Task: estimate the MACE-MPA-0 (machine-learned potential) result for As2 Ga3 N1 (P3m1) (+1% uniaxial strain parallel to [0001]).
Answer: energy difference ΔE with respect to the unstrained lattice 0.713 meV per atom and uniaxial stress (tension positive) 1.161 GPa

Task: estimate the DFT (PBEsol) result for Ba2 O6 Ti1 Zr1 (P4/mmm) (under uniaxial strain of +4.5% in the [001] direction, other dimensions fixed) (remark: doubtful).
Answer: average electron effective mass 0.66 mₑ